Computed values

1. α-cristobalite SiO2(101) with 2.4 OSiMe3 and 2.4 OH per nm², C atom (in C2H2; bonded to H and C, and to Si of the surface) of reacted C2H2 (turned into C3H5 (with CH3 from the slab, on Si)), coverage 0.61 per nm²: PBEsol ΔSCF on r2SCAN+rVV10 geometries (remark: its lab check passed, but had no case like this; one of several forms of this termination; other products may be lower) C 1s BE (vs. E_vac of the adsorbate-free surface, one-point calibration to experiment) 288.46 eV
2. bare Mo(110), C atom (bonded to H and 2 C, and to 2 Mo of the surface; one of 2 alike) of intact adsorbed RuCp2, coverage 0.89 per nm²: PBEsol ΔSCF on r2SCAN+rVV10 geometries (remark: its lab check passed, but had no case like this; partly dissociated, with a bond stretched by over 18%) C 1s binding energy (referenced to the Fermi level, calibrated to one measured line) 284.31 eV
3. am-Al2O3 with a surface F concentration of 7.2 at./nm², C atom (bonded to 3 H and C; one of 2 alike) of intact adsorbed AlMe2(OiPr), areal coverage of 0.90 per square nanometer: HSE06 ΔSCF on r2SCAN+rVV10 geometries (remark: its lab check passed, but had no case like this; one small patch, and a learned potential made the glass; the surface is metastable, as it has a lower form; a bond of the surface opens) C 1s BE (vs. E_vac of the adsorbate-free surface, one-point calibration to experiment) 290.66 eV
4. clean (0001) surface of cobalt, C atom (in C2H5N; bonded to 3 H and N) of the adsorbed product of the step NMe2* → MeN=CH2* + H* (earlier: NMe2 is adsorbed alone), areal coverage of 1.19 per square nanometer: RPBE ΔSCF on r2SCAN+rVV10 geometries (remark: its lab check passed, but had no case like this; the product may have lower forms) C 1s binding energy (referenced to the Fermi level, calibrated to one measured line) 285.43 eV
5. Si(111) with a full monolayer of CH3 in on-top sites, surface C atom (bonded to 3 H, and to F of the adsorbate; 3.1 Å above the adsorbate-free surface's top heavy atom) beside reacted XeF2 (split into Xe (with no bond to the surface), CH3F (with CH3 from the slab, with no bond to the surface) and F (on Si)), areal coverage of 0.87 per square nanometer: PBEsol ΔSCF on r2SCAN+rVV10 geometries (remark: its lab check passed, but had no case like this; other products may be lower; less sure, as electrons probably drifted into a level that the hole pulls down) C 1s BE (vs. E_vac of the adsorbate-free surface, one-point calibration to experiment) 291.93 eV
6. β-Si3N4(0001) slab terminated by 6.0 NH2 and 6.0 NH per square nanometer of surface, C atom (in a molecule with no bond to the surface; bonded to 2 C and Si) of intact adsorbed SiPh(OMe)3, areal coverage of 0.67 per square nanometer: r2SCAN ΔSCF on r2SCAN+rVV10 geometries (remark: its lab check passed, but had no case like this; less sure, as electrons probably drifted into a level that the hole pulls down) C 1s BE (vs. E_vac of the adsorbate-free surface, one-point calibration to experiment) 288.88 eV
7. bare monoclinic HfO2(001), C atom (bonded to 2 H, C and Al, and to Hf of the surface) of intact adsorbed AlEt3, coverage 0.95 per nm²: r2SCAN ΔSCF on r2SCAN+rVV10 geometries (remark: its lab check passed, but had no case like this; the surface is metastable, as it has a lower form; at best metastable, as a reacted form is lower) C 1s BE (vs. E_vac of the adsorbate-free surface, one-point calibration to experiment) 289.34 eV
8. bare Ge(100) p(2×2) surface with tilted dimers, C atom (in C6H18N3Zr; bonded to 3 H and N; C-N 1.45 Å; one of 5 alike) of the adsorbed product of the step Zr(NMe2)4 → Zr(NMe2)3* + NMe2*, areal coverage of 0.78 per square nanometer: HSE06 ΔSCF on r2SCAN+rVV10 geometries (remark: its lab check passed, but had no case like this; the product may have lower forms) C 1s BE (vs. E_vac of the adsorbate-free surface, one-point calibration to experiment) 291.11 eV
9. Ru(0001) surface with a 1/4 ML p(2×2) oxygen adlayer in hcp hollow sites, C atom (bonded to 3 H and C; C-C 1.53 Å; one of 3 alike) of intact adsorbed Hf(NEtMe)4, areal coverage of 0.57 per square nanometer: r2SCAN ΔSCF on r2SCAN+rVV10 geometries (remark: its lab check passed, but had no case like this; the hole is probably overscreened in this small cell; a charge-transfer final state, so the main line may lie higher) C 1s binding energy (referenced to the Fermi level, calibrated to one measured line) 285.68 eV
10. hydroxylated monoclinic ZrO2(-111), with 4.5 bridging OH per nm², C atom (bonded to 2 H and 2 C; one of 2 alike) of intact adsorbed tricarbonyl(1,3-cyclohexadiene)ruthenium, coverage 0.75 per nm²: PBEsol ΔSCF on r2SCAN+rVV10 geometries (remark: its lab check passed, but had no case like this) C 1s BE (vs. E_vac of the adsorbate-free surface, one-point calibration to experiment) 290.20 eV
11. clean (111) surface of platinum, C atom (bonded to H, 2 C and Hf; one of 5 alike) of intact adsorbed HfCp(NMe2)3, areal coverage of 0.94 per square nanometer: r2SCAN ΔSCF on r2SCAN+rVV10 geometries (remark: its lab check passed, but had no case like this; the hole is probably overscreened in this small cell; a charge-transfer final state, so the main line may lie higher) C 1s binding energy (referenced to the Fermi level, calibrated to one measured line) 285.16 eV
12. clean, symmetrically dimerized (2×1) diamond(100) surface, C atom (in C2H5O; bonded to 3 H and C) of reacted EtOH (split into C2H5O (on C) and H (on C)), areal coverage of 0.99 per square nanometer: PBEsol ΔSCF on r2SCAN+rVV10 geometries (remark: other products may be lower) C 1s BE (vs. E_vac of the adsorbate-free surface, one-point calibration to experiment) 290.38 eV, C 1s BE shift from the substrate signal -0.68 eV
13. clean (110) surface of tungsten, C atom (bonded to H, 2 C and Mg; one of 2 alike) of intact adsorbed MgCp2, areal coverage of 0.88 per square nanometer: PBEsol ΔSCF on r2SCAN+rVV10 geometries (remark: its lab check passed, but had no case like this; partly dissociated, with a bond stretched by over 18%) C 1s binding energy (referenced to the Fermi level, calibrated to one measured line) 284.39 eV
14. NH2-terminated AlN(0001) with NH3 replacing NH2 on one in four of the top Al atoms, C atom (bonded to 2 H, C and Al; one of 3 alike) of intact adsorbed AlEt3, areal coverage of 1.00 per square nanometer: PBEsol ΔSCF on r2SCAN+rVV10 geometries (remark: its lab check passed, but had no case like this; the slab has an unscreened polarization field; the slab's own field lowers the top's lines by roughly 0.55 eV against the substrate's) C 1s BE (vs. E_vac of the adsorbate-free surface, one-point calibration to experiment) 287.19 eV
15. clean (111) surface of copper, C atom (bonded to H, 2 C and Sc, and to Cu of the surface) of intact adsorbed ScCp3, areal coverage of 1.14 per square nanometer: PBEsol ΔSCF on r2SCAN+rVV10 geometries (remark: its lab check passed, but had no case like this; partly dissociated, with a bond stretched by over 18%) C 1s binding energy (referenced to the Fermi level, calibrated to one measured line) 284.22 eV
16. clean (111) surface of aluminum, C atom (in C2H5; bonded to 3 H and C) of reacted GaEt3 (split into C4H10Ga (on Al) and C2H5 (on Al)), areal coverage of 0.91 per square nanometer: PBEsol ΔSCF on r2SCAN+rVV10 geometries (remark: its lab check passed, but had no case like this; other products may be lower) C 1s binding energy (referenced to the Fermi level, calibrated to one measured line) 284.46 eV